Calculated properties

r2SCAN predicts that an O atom (bonded to 1 In and 3 Zn; 2.68 Å from the defect) at an O vacancy (charge 0; the missing O was bonded to 1 In and 3 Zn; nearest metals Zn at 1.6 Å, In at 1.7 Å, Zn at 1.8 Å, Zn at 2.8 Å and Zn at 3.3 Å) in non-crystalline InGaZnO4 (remark: such values missed their lab check; a learned potential made the glass; includes a lasting rearrangement of the glass) has a C_Q(¹⁷O) of 3.60 MHz and an electric field gradient asymmetry parameter of 0.29.